With DFT-r2SCAN, we obtain for LiNiU₂S₅ (Cmc2₁, no. 36) a number of electrons in occupied 3d states per Ni atom of 8.6, an occupied Ni 3d band centre relative to E_F of -2.30 eV, a number of electrons in occupied 6d states per U atom of 2.3, a number of electrons in occupied 5f states per U atom of 2.9, an occupied U 5f band centre relative to E_F of -0.86 eV and a number of electrons in occupied 3p states per S atom of 4.5.
With r2SCAN+U, we obtain for AuCrO2 (R-3m) a number of electrons in occupied 5d states per Au atom of 9.5, an occupied Au 5d band center relative to the valence band maximum of -3.42 eV, a number of electrons in occupied 3d states per Cr atom of 4.1, an occupied Cr 3d band center relative to the valence band maximum of -3.24 eV, a number of electrons in occupied 2p states per O atom of 5.0 and an occupied O 2p band center relative to the valence band maximum of -5.10 eV.
Calculations on GdTe₃ (Cmcm, no. 63) with r2SCAN+rVV10 yield a number of electrons in occupied 5d states per Gd atom of 2.0, a number of electrons in occupied 4f states per Gd atom of 7.1, an occupied Gd 4f band centre relative to E_F of -5.43 eV, a number of electrons in occupied 5s states per Te atom of 1.8, an occupied Te 5s band centre relative to E_F of -11.12 eV and a number of electrons in occupied 5p states per Te atom of 4.2.
Calculations on BaSr₃As₃ (P2₁3, no. 198) with r2SCAN+rVV10 yield a number of electrons in occupied 5p states per Ba atom of 6.0, an occupied Ba 5p band centre relative to E_F of -12.71 eV, a number of electrons in occupied 4s states per As atom of 1.8, an occupied As 4s band centre relative to E_F of -8.98 eV, a number of electrons in occupied 4p states per As atom of 4.8 and an occupied As 4p band centre relative to E_F of -0.89 eV.